Calculated properties

| Compound | Space group | System | Method | Result |
|---|---|---|---|---|
| In2Si2S3O3 | P1 | uniaxial strain ε = -1% along [001] | HSE06 | longest Si–X distance (X = first-shell neighbor) 1.645 Å; mean lateral strain ε_lat 0.271 % |
| SnSi3Ge6 | Cm | at 2 GPa | HSE06 | longest Si–X distance (X = first-shell neighbor) 2.563 Å; relative volume change -2.484 % |
| SiO2 | Ibam | -2.4% biaxial strain in the (010) plane | r2SCAN | longest Si–X distance (X = first-shell neighbor) 1.624 Å; (010) out-of-plane strain 1.012 % |
| Si2N2O | Cmc21 | +3% biaxial strain in the (001) plane | r2SCAN | longest Si–X distance (X = first-shell neighbor) 1.755 Å; (001) out-of-plane strain -1.037 % |